Simulation summary

Ca5PuS6 in C2/m was studied in DFT-r2SCAN, where its local magnetic moment on Pu equals 5.11 μB. intermetallic YMgSn2 in I-42m, no. 121 was studied in DFT-r2SCAN, where its principal component of the electric field gradient at the magnesium site equals 0.77 ×10²¹ V/m², its EFG asymmetry (Mg) equals 0.23, its absolute value of the nuclear quadrupole coupling constant of magnesium equals 3.71 MHz and its position of the highest-frequency peak in the magnesium NQR spectrum equals 1.10 MHz. Within r2SCAN+rVV10, MgAl2I8 (magnesium aluminum iodide) in C2/m, no. 12 is found to have an effective electron mass at 3° to the a* axis of 0.43 mₑ, an electron effective mass along the b axis of 0.56 mₑ and an electron effective mass m_e* at 3° from c of 2.2 mₑ. Pd4BBi in C2/c, no. 15 was studied in DFT-r2SCAN, where its per-atom electron population of the occupied Pd(4d) states equals 9.3, its occupied Pd 4d band center relative to the Fermi level equals -3.11 eV, its per-atom electron population of the occupied B(2p) states equals 2.3, its occupied B 2p band center relative to the Fermi level equals -4.83 eV, its per-atom electron population of the occupied Bi(6s) states equals 1.8 and its occupied Bi 6s band center relative to the Fermi level equals -10.97 eV. Within r2SCAN+rVV10, NH4TlCl3 in P1, no. 1 is found to have a ΔE_hull of 19 meV/atom, a cohesive energy (E_coh) of 3.07 eV atom⁻¹, a volumetric mass density of 3.44 g/cm3 and an E_form (SOC) of -0.790 eV atom⁻¹. intermetallic TaNi4Zn3 in P4/mmm, no. 123 was studied in DFT-r2SCAN, where its theoretical energy gap equals 0.00 eV. ScH2Cl in R-3m, no. 166 was studied in r2SCAN+rVV10, where its m_e* equals 1.20 mₑ. Rb2ZrI4Br2 in I4/mmm, no. 139 was studied in r2SCAN+rVV10, where its principal component of the electric field gradient at the rubidium site equals -0.28 ×10²¹ V/m², its EFG asymmetry (Rb) equals 0.00, its absolute value of the nuclear quadrupole coupling constant of rubidium equals 0.912 MHz, its position of the highest-frequency peak in the rubidium NQR spectrum equals 0.456 MHz, its principal component of the electric field gradient at the zirconium site equals -6.36 ×10²¹ V/m² and its EFG asymmetry (Zr) equals 0.00.